DFT results

## titanium vanadium oxide TiV15O24 in P1, element: V
PBEsol+U+V (U and V by linear response) results
PBEsol+U+V max. site moment: 2.07 μB

## Zn2Fe7O12 in I41/amd, element: Fe
PBEsol+U+V (U and V by linear response) results
PBEsol+U+V max. site moment: 3.96 μB

## magnesium nickel oxide MgNi4O8 in R-3m, element: Ni
PBEsol+U+V (U and V by linear response) results
PBEsol+U+V max. site moment: 1.69 μB

## BaFe2O4 in Cmc21, element: Fe
PBEsol+U+V (U and V by linear response) results
PBEsol+U+V max. site moment: 3.58 μB

## spiroffite-type Co2Te3O8, element: Co
PBEsol+U+V (U and V by linear response) results
PBEsol+U+V max. site moment: 2.59 μB